Calculated properties

Q: What does PBEsol give for a 2D form of HfSnTe4?
A: The work function is 5.17 eV.

Task: estimate the SevenNet-0 (machine-learned potential) result for ZrGe3O8 in Pm.
Answer: E_form -1.98 eV/atom

Task: estimate the PBEsol result for Li3AuO in Pm-3m.
Answer: calculated electronic band gap 0.83 eV

Q: What does PBEsol give for YAlN2 in P3m1 (in the InAlN2 lattice)?
A: The calculated minimum direct band gap is 2.551 eV.

Q: What does bond-order (force field) give for Cd6Te5Se in P31m ((0001)-plane biaxial strain: +1.6%)?
A: The volume is 33.6 Å³ per atom.

Task: estimate the PBEsol result for TiSiO4 in Pmmm (at a pressure of 5 GPa).
Answer: volume 9.0 Å³ per atom

Q: What does PBEsol give for AlB2-type VB2 ([1-100] axis strained uniaxially by +0.8%)?
A: The DOS within ~0.2 eV of EF is 0.392 states/eV per atom, the mean carrier speed at the Fermi energy is 5.047 10⁵ m/s, the energy difference ΔE with respect to the unstrained lattice is 1.003 meV atom⁻¹ and the axial stress under uniaxial loading (tensile positive) is 5.081 GPa.

Q: What does PW91 give for V2AlGaO6 in R3?
A: The DOS within ~0.2 eV of EF is 0.527 states/eV per atom, the spin polarization near the Fermi level is 100 % and the largest single-site spin moment (m_max) is 1.832 Bohr magnetons.

Q: What does LDA give for a 2D form of GeSnF2I2 (remark: doubtful)?
A: The ionisation energy is 6.04 eV.

Q: What does PBE give for InI in Pm-3m?
A: The me* is 0.30 mₑ.

Task: estimate the PBE result for Fe2Al3Si in Fd-3m.
Answer: E_form -0.40 eV/atom

Task: estimate the r2SCAN result for w-InN.
Answer: density 6.838 g cm⁻³, average nearest-neighbor distance ⟨dNN⟩ 2.164 Å, unit-cell parameter a 3.551 Å, c 5.729 Å and average distance from the In site to its 4 nearest neighbors 2.166 Å
When it is measured, the density is 6810 kg/m³ (wurtzite, 300 K) and a = 3.548 Å (wurtzite, 298 K).

Task: estimate the PBEsol result for Ti2SiC in P-6m2.
Answer: density 4.379 g cm⁻³, average nearest-neighbor distance ⟨dNN⟩ 2.279 Å, unit-cell parameter a 2.997 Å, c 6.620 Å and average distance from the C site to its 6 nearest neighbors 2.147 Å

Q: What does r2SCAN give for Co4NiSi10 in C2/m ([010] axis strained uniaxially by -2.4%)?
A: The DOS within ~0.4 eV of EF is 0.261 states/eV per atom, the energy difference ΔE with respect to the unstrained lattice is 5.113 meV atom⁻¹ and the axial stress under uniaxial loading (tensile positive) is -5.174 GPa.

Q: What does SevenNet-0+D3(BJ) (machine-learned potential) give for Hg4Se3Te in P3m1?
A: The Voigt–Reuss–Hill shear modulus is 3.73 GPa, the Young's modulus (Voigt–Reuss–Hill average) is 10.88 GPa, the elastic modulus C11 is 49.69 GPa, the elastic modulus C12 is 44.24 GPa, the elastic modulus C13 is 38.56 GPa and the elastic modulus C33 is 62.73 GPa.

Q: What does PBEsol give for La2LuYO6 in Pm?
A: The calculated minimum direct band gap is 4.070 eV.